Sn5Ge2Si5 (Pm), Al_Si (site 4 of 5), Al doping level: 10% by HSE06 => density of states N(E) averaged over approximately EF ± 0.4 eV 0.128 states/eV per atom
PtAu2 (I4/mmm), neutral Au_i, supercell size: 27 atoms by optB86b-vdW (remark: doubtful) => density of states N(E) averaged over approximately EF ± 0.4 eV 0.584 states/eV per atom
CaMg8Al4 (C2/m), neutral V_Mg (14-fold site), supercell size: 26 atoms by r2SCAN => density of states N(E) averaged over approximately EF ± 0.4 eV 0.382 states/eV per atom
Rb2NbF6 (P-3m1), Cl substituting for F, 1 in 18 by r2SCAN => density of states N(E) averaged over approximately EF ± 0.4 eV 0.821 states/eV per atom
BaW4O12 (Im-3m), neutral O_i, supercell size: 34 atoms by HSE06 => density of states N(E) averaged over approximately EF ± 0.4 eV 0.275 states/eV per atom
Ti2Co3NiGe4 (C222) by HSE06 => density of states N(E) averaged over approximately EF ± 0.4 eV 0.442 states/eV per atom
SrAuIn3 (Fmm2) by r2SCAN => density of states N(E) averaged over approximately EF ± 0.4 eV 0.377 states/eV per atom
Mo6GaSi (Pm-3), In_Si, 1 of 4 replaced by HSE06 => density of states N(E) averaged over approximately EF ± 0.4 eV 0.392 states/eV per atom
filled skutterudite Co4SnSb12, neutral Sb_Co, supercell size: 34 atoms by r2SCAN => density of states N(E) averaged over approximately EF ± 0.4 eV 0.390 states/eV per atom
Au2AgInSb (P3m1) by PBEsol => density of states N(E) averaged over approximately EF ± 0.4 eV 0.379 states/eV per atom
Cu3Au-type PdCu3, Au_Cu, Au doping level: 8.33% by r2SCAN => density of states N(E) averaged over approximately EF ± 0.4 eV 0.334 states/eV per atom
TaMo3Se4Te4 (P1) by r2SCAN+rVV10 => density of states N(E) averaged over approximately EF ± 0.4 eV 0.325 states/eV per atom